Task: estimate the LDA result for cubic TiOs₂Sn (Fm3̄m).
Answer: bulk modulus K 272 GPa

Q: What does GGA-PBEsol give for Ca2AlTaO6 (Fm-3m)?
A: The bulk modulus K is 188 GPa.

Task: estimate the GGA-PBEsol result for hexagonal Y₃PdAl₅ (P6̄2m).
Answer: bulk modulus K 90 GPa

Q: What does GGA-PBEsol give for tetragonal YRhAu₂ (P4/mmm)?
A: The bulk modulus K is 152 GPa.

Task: estimate the PET-MAD-S 1.6 (machine-learned potential) result for orthorhombic AlInPBi (Pmm2).
Answer: bulk modulus K 54 GPa

Q: What does PET-OMAD-S (machine-learned potential) give for monoclinic VWGe₄ (C2/m)?
A: The bulk modulus K is 162 GPa.

Q: What does HSE give for cubic Ni₆In₂C (Fm3̄m)?
A: The bulk modulus K is 168 GPa.

Task: estimate the PET-OMAD-S (machine-learned potential) result for trigonal ordered Ga₀.₅Al₁.₅BAs₃ (P3m1).
Answer: bulk modulus K 80 GPa

Q: What does GGA-PBEsol give for cubic calcium hexafluorosilicate (Fm3̄m)?
A: The bulk modulus K is 69 GPa.

Q: What does GGA-PBEsol give for tetragonal BaZn₃Al₄ (P4/mmm)?
A: The bulk modulus K is 64 GPa.

Q: What does HSE give for tetragonal MnIn₂ (P4/mmm)?
A: The bulk modulus K is 42 GPa.

Task: estimate the PET-OMAD-S+D3(BJ) (machine-learned potential) result for monoclinic ordered In₀.₂₅Ga₀.₇₅SbSe (Cm).
Answer: bulk modulus K 28 GPa

Task: estimate the GGA-PBEsol result for rhombohedral Ge₂AlTaO₆ (R3̄m).
Answer: bulk modulus K 142 GPa

Q: What does MACE-MPA-0 (machine-learned potential) give for orthorhombic Sc₃GeSe₂ (Immm)?
A: The bulk modulus K is 67 GPa.

Task: estimate the r²SCAN result for cubic Ti₃W₅ (Im3̄m).
Answer: bulk modulus K 230 GPa

Q: What does GGA-PBEsol give for trigonal CaMg₅Bi₄ (P3̄m1)?
A: The bulk modulus K is 39 GPa.